DFT results

crystal & symmetry & case & method & result \\
\hline
YF₃ & #221 & - & diffusion Monte Carlo on cohesion (with LDA's fixed nodes, against r²SCAN+rVV10) & correction by diffusion Monte Carlo to the cohesive energy 0.07 eV per atom \\
Y₆MgSi₂S₁₄ & #143 & - & r2SCAN & formation energy -1.93 eV per atom \\
Zr₂NiAl₃ & #166 & (213̄1) slab & r2SCAN & surface energy 2.04 J/m² \\
Cu2GaBS4 & I-42m & - & r²SCAN+rVV10 & calculated band gap 1.04 eV \\